m-hafnium(IV) oxide, S_O-W_Hf by DFT-r2SCAN (remark: some electrons of S_O–W_Hf(-3) may be the host's own; a level of S_O–W_Hf may be missing) → metastable transition level above valence band (-2/-3) 4.45 eV
monoclinic ZrO2 in P21/c, Ca on Zr's site next to Hf on Zr's site by DFT-HSE06 → metastable transition level above valence band (-1/-2) 0.83 eV, metastable transition level below conduction band (-1/-2) 4.37 eV